HSE06 on r²SCAN geometries predicts that a Zn atom (neighbours O at 1.86, 1.91 and 2.00 Å; nearest metal Ga at 2.82 Å; 1.96 Å from the defect) at an O vacancy (charge +1; the missing O was bonded to 2 In, 1 Ga and 1 Zn; nearest metals Ga at 1.5 Å, Zn at 2.0 Å, In at 2.1 Å, In at 2.6 Å and Zn at 3.3 Å) in a-InGaZnO4 (cooling rate 3 K/ps) (remark: a learned potential made the glass; this form is never the stable one in HSE06) has a s-like net spin within the atom's PAW radius of 0.024 electrons, a np↑ − np↓ within the atomic PAW sphere of 0.042 electrons and a l = 2 spin population in the atom's PAW augmentation sphere of 0.012 electrons.